Calculated properties

HfNb3Ta4Ge4 (Amm2) by DFT-r2SCAN (remark: doubtful: the cell and its end members may not have kept one structure) -> enthalpy of mixing ΔH_mix from the I4/mmm end members HfTaGe and NbTaGe -6.889 meV atom⁻¹
Ta2NbHfGe2 (Cmcm, #63) by DFT-PBEsol (remark: doubtful: the cell and its end members may not have kept one structure) -> enthalpy of mixing ΔH_mix from the I4/mmm end members HfTaGe and NbTaGe -5.644 meV atom⁻¹